PET-OMAD-S (machine-learned potential) run on MoRu (No. 51) finished: volume = 14.3 Å3/atom